BaGa2Se2Te2 (Cccm); HISS; volume per atom 32.7 Å^3/atom
Pt4Ag3Sn (I4/mmm), -2.4% biaxial strain in the (110) plane; SG4; volume per atom 15.7 Å^3/atom
CoI3 (C2/m), +1.6% uniaxial strain along [010]; LDA; directionally averaged hole effective mass (harmonic mean) 1.325 m_0; energy difference ΔE with respect to the unstrained lattice 1.498 meV per atom; tension-positive uniaxial stress 1.081 GPa
Lu3PBi2 (P-3m1), -2.25% biaxial strain in the (0001) plane; HSE06; electronic density of states near the Fermi level (within about 0.2 eV) 0.173 states/eV per atom
Mn2CoIn (F-43m); GAM (remark: doubtful); volume per atom 15.9 Å^3/atom
CaRh3Ge2 (P6/mmm); PBEsol (remark: doubtful); electronic density of states near the Fermi level (within about 0.2 eV) 0.325 states/eV per atom
SrTiV2O8 (P-3m1), +2.4% biaxial strain in the (11-20) plane; PBEsol; volume per atom 14.9 Å^3/atom
CsRbNiBr5 (Imm2), on the lattice of CsRbNiCl5; r2SCAN; magnetic moment 0.12 μB/atom
Pt2NiZn (I4/mmm), spins ferromagnetic; AM05; electronic density of states near the Fermi level (within about 0.4 eV) 0.968 states/eV per atom; spin polarization near the Fermi level -38.44 %; max. atomic spin moment m_s 0.663 μ_B
MoOs3 (Pmmn); HSE06; electronic density of states near the Fermi level (within about 0.2 eV) 0.626 states/eV per atom
Ta4IrZn3 (Pmmm); r2SCAN+rVV10; electronic density of states near the Fermi level (within about 0.2 eV) 0.448 states/eV per atom
Cd7Cu (Cmmm); r2SCAN (remark: without LO-TO splitting); top zone-centre optical mode 154 cm⁻¹
NaMnO2 (P2/c), +1.5% uniaxial strain along [001], other dimensions held; PBEsol+DMFT; calculated band-gap energy 2.17 eV
Ba6Zn5O15 (R32); SevenNet-0 (machine-learned potential); lowest optical-branch frequency at the BZ center (negative for an imaginary mode) -58.27 cm⁻¹
Ag7Cu (C2/m); EAM (force field); Debye temperature Θ_D from the average sound velocity 228.2 K
ordered Cd0.25Mg0.75O (R-3m); SevenNet-l3i5 (machine-learned potential); volume per atom 10.6 Å^3/atom